Computed values

Within SevenNet-l3i5 (machine-learned potential), TiPt2Ni (space group P4/mmm) (on the lattice of ZrPt2Ni) (remark: without LO-TO splitting) is found to have a highest phonon wavenumber at q = 0 (without LO–TO splitting) of 179 1/cm.